Computed values

When one N atom on free-standing graphene with a six-atom hole (one ring) whose 6 rim atoms each carry one H (where it lands) is calculated with r²SCAN+rVV10 (remark: bonds of the sheet break open), the vertical distance from the central plane of the sheet is 1.25 Å, the N Bader charge is -1.03 e, the m_N within the PAW augmentation sphere is 0.56 Bohr magnetons, the smallest separation between the guest nitrogen and any carbon atom of the host sheet is 1.38 Å, the largest shift in position of a sheet atom is 1.69 Å and the total magnetization is 1 Bohr magnetons.